Simulation summary

HfFePt2 (P4/mmm) / DFT-r2SCAN / N(E_F) with SOC 0.38 per eV per atom / cohesive energy per atom with spin-orbit coupling (SOC) 6.03 eV atom⁻¹
CaC6 (P63/mmc) / DFT-r2SCAN / ρλ product along the least favorable axis 30.3 ×10⁻¹⁶ Ω m²
BaVF5 (C2/c) / r²SCAN+U / V–F nearest-neighbor distance 1.89 angstrom / Ba–F nearest-neighbor distance 2.56 angstrom
C20H8O6 (I41md) / r²SCAN+rVV10 / formation energy -0.1 eV atom⁻¹
RuRhSn4 (I4/mcm) / DFT-r2SCAN / interband part of Im ε(ω) at a photon energy of 0.5 eV 52 / interband part of Im ε(ω) at a photon energy of 0.75 eV 35 / interband part of Im ε(ω) at a photon energy of 1 eV 30 / interband part of Im ε(ω) at a photon energy of 1.25 eV 22 / interband part of Im ε(ω) at a photon energy of 1.5 eV 16 / interband part of Im ε(ω) at a photon energy of 2 eV 13
ZrTi4Rh (C2/m) / DFT-r2SCAN / DOS at the Fermi level 0.86 per eV per atom
Ca2HfVO6 (P21/c) / r²SCAN+U / Bader partial charge averaged over Ca sites 1.60 e / Bader partial charge averaged over Hf sites 2.65 e / Bader partial charge averaged over V sites 2.25 e / Bader partial charge averaged over O sites -1.35 e
CaSi(PO4)2 (P-3) / DFT-r2SCAN / in-plane (ab) electron effective mass 0.53 m₀ / effective mass of electrons along the crystallographic c axis 0.51 m₀
BaIr2GaP (I4mm) / DFT-r2SCAN / spectral reflectance R(λ) at 450 nm 40 % / spectral reflectance R(λ) at 550 nm 41 % / spectral reflectance R(λ) at 633 nm 49 % / spectral reflectance R(λ) at 650 nm 50 %
Ti12Zn3Sn (Pmmm) / DFT-r2SCAN / Ti 3d PDOS at E_F (states/eV/Ti atom) 0.69 / Zn 3d PDOS at E_F (states/eV/Zn atom) 0.016 / Sn 5s PDOS at E_F (states/eV/Sn atom) 0.017 / Sn 5p PDOS at E_F (states/eV/Sn atom) 0.15
NaTlV2Cl8 (R-3) / DFT-HSE06 / size of the largest magnetic moment inside any vanadium atomic sphere 1.66 Bohr magnetons
Ti5Ga6 (Immm) / DFT-r2SCAN / Bader partial charge averaged over Ti sites 0.97 e / Bader partial charge averaged over Ga sites -0.81 e
Sc2SnN (R-3m) / DFT-r2SCAN / Sc 3d PDOS at E_F (states/eV/Sc atom) 0.43 / Sn 5s PDOS at E_F (states/eV/Sn atom) 0.017 / Sn 5p PDOS at E_F (states/eV/Sn atom) 0.13 / N 2p PDOS at E_F (states/eV/N atom) 0.024
Mg2V2O7 (C2/c) / DFT-r2SCAN / elastic constant C44 57.3 GPa / elastic constant C55 39.2 GPa / elastic constant C66 29.8 GPa / elastic constant C15 -8.2 GPa / elastic constant C25 -6.0 GPa / elastic constant C35 -19.4 GPa
V4CSe5 (C2/m) / DFT-r2SCAN / elastic constant C11 30.0 GPa / elastic constant C12 9.9 GPa / elastic constant C13 11.7 GPa / elastic constant C22 145 GPa / elastic constant C23 36.7 GPa / elastic constant C33 123 GPa
Tl3BrF2 (P21/m) / DFT-HSE06 / calculated minimum direct band gap 3.69 eV / calculated band-gap energy (incl. SOC) 3.41 eV / calculated minimum direct band gap with spin-orbit coupling 3.41 eV
Y3Pt2Ag (Cmmm) / DFT-r2SCAN / shear modulus of elasticity 35.3 GPa / Young's modulus 95.1 GPa / Poisson's ratio σ 0.35 / D_calc 9.68 g cm⁻³ / bulk modulus (K) 103 GPa / A^U 0.01
AlTi2O4 (I-4) / r²SCAN+U / Al–O nearest-neighbor distance 1.77 angstrom / Ti–O nearest-neighbor distance 2.06 angstrom
Rb4LaNp3O12 (Im-3m) / DFT-r2SCAN / electron DOS mass m_de 7.3 m₀ / effective DOS N_c (T = 300 K) 5e+20 per cm³ / ΔE to next CB (same spin) 0.00 eV / effective hole mass for density of states calculations 14 m₀ / effective density of states in the valence band at 300 K 1.3e+21 per cm³ / ΔE to next VB (same spin) 0.41 eV
Sr3Ca2Al9 (R-3m) / DFT-r2SCAN / Sr 4d PDOS at E_F (states/eV/Sr atom) 0.40 / Ca 3d PDOS at E_F (states/eV/Ca atom) 0.30 / Al 3p PDOS at E_F (states/eV/Al atom) 0.31
HfIr2Pt (P4/mmm) / DFT-r2SCAN / N(E_F) with SOC 0.40 per eV per atom / cohesive energy per atom with spin-orbit coupling (SOC) 6.92 eV atom⁻¹
Y2Pd4ZnAl3 (P-4m2) / DFT-r2SCAN / average volume per atom 18 A^3/atom
Ba8Cr3N8 (C2/m) / DFT-r2SCAN / distance to the convex hull 83 meV per atom / E_coh 4.27 eV atom⁻¹ / D_calc 5.23 g cm⁻³
KCrO2 (P63/mmc) / r²SCAN+U / average Bader volume of K 15.3 Å³ / average Bader volume of Cr 8.1 Å³ / average Bader volume of O 12.2 Å³
TiTa2Ru5B2 (P4/mbm) / DFT-r2SCAN / spectral reflectance R(λ) at 450 nm 58 % / spectral reflectance R(λ) at 550 nm 57 % / spectral reflectance R(λ) at 633 nm 55 % / spectral reflectance R(λ) at 650 nm 55 %
Sr2Zn3In4Sn (P-4m2) / DFT-r2SCAN / ρλ product along the least favorable axis 79.7 ×10⁻¹⁶ Ω m²
KLaP2S6 (P21/c) / DFT-r2SCAN / distance to the convex hull 0.0 meV per atom / E_coh 4.13 eV atom⁻¹ / D_calc 2.89 g cm⁻³
C7H9LiO9S (P-1) / r²SCAN+rVV10 shifted to the HSE06 gap / direct absorption edge (α = 1 μm⁻¹) 4.08 eV / calculated onset–gap separation (E_onset − E_gap) 0.07 eV / direct absorption edge (α = 10 μm⁻¹) 4.32 eV / coefficient of direct absorption for 589 nm light 0.00 per μm / ideal solar conversion efficiency of a 0.5 micron thick PV cell without phonon-assisted absorption 0.0 %
Y2Zr2GaSb (I4mm) / DFT-r2SCAN / D_calc 6.13 g cm⁻³
RuCu2Al3 (P4/mmm) / DFT-r2SCAN (remark: metallic, and in good metals electrons carry most of the heat) / electronic part of the thermal conductivity at 300 K derived from the electrical resistivity via the W–F law 110 W/mK / B/G 1.73 / longitudinal sound velocity 6.57 km/s / shear-wave speed c_s 3.75 km/s / Debye velocity 4.17 km/s / Debye temperature (Θ_D) 526 K / minimal lattice thermal conductivity (k_min) 1.4 W/mK
Eu2ZnP2 (Cmc21) / DFT-r2SCAN / E_F-referenced center of mass of the occupied P 3p partial DOS -3.08 eV
Sr2Rh2Br (P63/mmc) / r²SCAN+rVV10 / Sr 4d PDOS at E_F (states/eV/Sr atom) 0.18 / Rh 4d PDOS at E_F (states/eV/Rh atom) 0.92 / Br 4p PDOS at E_F (states/eV/Br atom) 0.018